Computed values

## WC-type ruthenium monoboride, (11-20) surface plane, 8.5 Å film
WC results
work function: 4.43 eV

## orthorhombic ZnCo2Hf2 (Immm, No. 71), (010) surface plane, 10.3 Å film
mBEEF results
work function: 4.02 eV

## hexagonal GaNi2Ca (P6_3/mmc, No. 194), (10-10) surface plane, 10.6 Å film
HISS results
work function: 3.17 eV

## Au2AgIn (I-4m2), (100) surface, 4.1 Å film
HSEsol+SOC results
remark: doubtful
work function: 4.29 eV

## GaAgSc, (100) film, about 9 Å thick ({11-20} on the underlying hexagonal axes), with Au for the outermost Ag
DFT-PBEsol results
work function: 4.50 eV

## tetragonal CrMo4Ta3 (P4/mmm, No. 123), (110) surface plane, 4.5 Å film
DFT-HSE06 results
work function: 4.58 eV

## BaYBi (I4/mmm), (001) surface, 9.1 Å film
DFT-r2SCAN results
work function: 1.98 eV

## hexagonal NbS2 (niobium disulphide) (P-6m2, No. 187), sheet, 4 layers
HSE06+D3(BJ) results
work function: 6.35 eV

## Ba2SrGe6 (Immm), (100) surface, 7.0 Å film
DFT-HSE06 results
remark: doubtful: this k-mesh is coarse for a metal
work function: 3.23 eV

## rhombohedral SnSi3CGe3 (R3m, No. 160), (11-20) surface plane, 5.7 Å film
DFT-PBEsol results
work function: 4.90 eV

## GaAgAuSc, (110) film, about 9 Å thick, with Li for the outermost Ag
DFT-r2SCAN results
work function: 2.94 eV

## Rh2CoAl (Fm-3m), (110) surface, 6.3 Å film
DFT-HSE06 results
remark: doubtful
work function: 4.61 eV

## MgScZn3 (Cmcm), (001) surface, 8.7 Å film
DFT (LDA) results
work function: 4.37 eV

## monoclinic Nb2Hf2CN3 (P2/m, No. 10), (110) surface plane, 10.7 Å film
DFT-PBEsol results
work function: 3.65 eV

## orthorhombic Al3Cu7Ag2 (Imm2, No. 44), (010) surface plane, 11.1 Å film
DFT-PBEsol results
work function: 4.56 eV

## rhombohedral Ga4Ir2Sc (R-3m, No. 166), (0001) surface plane, 13.8 Å film
vdW-DF-cx results
work function: 4.13 eV